Crystal & Space group & System & Theory & Density of states N(E) averaged over approximately E$_F$ ± 0.2 eV [states/eV per atom] & Strain energy [meV/atom] & Average in-plane stress (tensile positive) [GPa] \\
\hline
Sc$_5$Ag$_4$Al & P4/mmm & (100) in-plane biaxial strain of +0.75% & DFT-PBEsol & 0.768 & 0.487 & 0.612 \\